Calculated properties

Calculations on the monoclinic GaRu2P (1 0 0) surface in P21, #4 (film 9.5 angstroms in thickness) with r2SCAN yield a work function of 4.6 eV.